At the DFT (PBEsol) level, YTaC2 in R-3m shows a net magnetic moment of 0.00 μB/atom. At the r2SCAN meta-GGA level, TiWB2 in Amm2 shows a net magnetic moment of 0.00 μB/atom. According to r2SCAN meta-GGA, LiCrS₂ in P-3m1 has a net magnetic moment of 0.00 μB/atom. According to r2SCAN+rVV10, Ga₃PTe₃ in Pc has a net magnetic moment of 0.00 μB/atom. At the r2SCAN meta-GGA level, Ti₅Ru₇Sb₃ in R3m (remark: the magnetic order is undecided) shows a net magnetic moment of 0.03 μB/atom. According to r2SCAN+rVV10, Li₄Tl₂BeCl₁₂ in P1 has a net magnetic moment of 0.00 μB/atom. At the r2SCAN meta-GGA level, Hg₂Zn₂(SO₄)₃ in P1 shows a net magnetic moment of 0.00 μB/atom. At the r2SCAN+rVV10 level, CaSiH in R-3m shows a net magnetic moment of 0.00 μB/atom.